Calculations on scandium magnesium nitride (Sc3MgN) (Pm-3m) with r2SCAN yield an interband ε2 (3 eV) of 16 and an interband ε2 (5 eV) of 6.9.